Simulation summary

| compound | functional | activation energy from the adsorbed reactant [eV] | apparent activation barrier, referenced to the gas-phase reactant [eV] |
|---|---|---|---|
| F-transfer step from adsorbed CF4 to the Ru(0001) surface, CF4* → CF3* + F* | RPBE//rev-vdW-DF2 | 1.77 | 1.85 |